Calculated properties

compound; theory; remark; ΔG_ads (harmonic approximation, 200 °C, 10 Pa) [eV]; ΔG_ads (harmonic approximation, 300 °C, 10 Pa) [eV]; ΔG_ads (harmonic approximation, 400 °C, 10 Pa) [eV]
H2 adsorbed on Mo(321); optB88-vdW//rev-vdW-DF2; the same calculation in rev-vdW-DF2 missed its lab check on binding energies; 0.55; 0.75; 0.95